compound  space group  system  method  remark  result
Ga₂AsTe  P6₃/mmc, #194  -  HSE06  doubtful  density of states within about 0.2 eV of the Fermi level 0.295 states/eV per atom
Zr₄NO  Pmmm, #47  -  MACE-MPA-0 (machine-learned potential)  -  volume 16.4 Å³ per atom
AgZrPd2  P63/mmc  -  PBEsol  -  bulk modulus 157 GPa
InNa₃Cl₆  R3, #146  P = 4 GPa  HSE06  -  volume 22.5 Å³ per atom